Simulation summary

hexagonal MoSeTe [#187], neutral V_{Se}, vs. pure elements, 24 atoms/cell by rev-vdW-DF2 => formation energy 3.4 eV
BiVS2Se2 [Pm], sheet, 2 layers by LDA => work function 5.7 eV